DFT results

| Formula | System | Theory | Remark | Surface-normal component of the infrared intensity per cell [km/mol] |
|---|---|---|---|---|
| a-SiO2 (4.1 OH/nm²) | band of the O-H stretch of OH bonded to Si (2 modes per cell) at the reacting site after the step O-H* + O-Ru(C5H5)* → (O)2Ru* + CpH (earlier: RuCp2 binds at O-H and loses Cp as CpH), simulation cell of 1.5 nm² | PBEsol | not checked against measurements; one small patch, and a learned potential made the glass; the product may have lower forms | 40 |